- antiperovskite K3OI(100)/kesterite Cu2ZnSnS4(100) stack: r2SCAN+rVV10 work of separation 1.27 J m-2, shortest interatomic distance across the interface 1.69 Å, dipole-induced potential shift at the interface -3.29 eV
- orthorhombic MoO3(100)/emplectite BiCuS2(001) stack: r2SCAN+rVV10 work of separation 0.264 J m-2, shortest interatomic distance across the interface 2.95 Å, dipole-induced potential shift at the interface 1.21 eV